First-principles data

With r²SCAN + transition-state theory with r²SCAN vibrations, we obtain for paired Zr and Si vacancies in ZrSi [Cmcm] (remark: this method missed its lab check on diffusion in compounds) a log₁₀ of the defect's own diffusivity parallel to c (cm²/s, not multiplied by defect concentration) at 300 °C of -19.3. With r²SCAN+rVV10//rev-vdW-DF2, we obtain for SiClF₂* → SiF₂* + Cl* on the Si-terminated Mo₃Si(110) surface (remark: the same calculation in rev-vdW-DF2 missed its lab check) a reaction barrier measured from the adsorbed reactant of 0.49 eV.